Calculated properties

Within PBEsol+DMFT, AlNiMoTa [No. 216] is found to have a largest long-lived d-shell local moment in the paramagnetic state of 0.052 μB, a max. d-shell μ_inst of 1.635 μB and a mass enhancement m*/m of 1.131.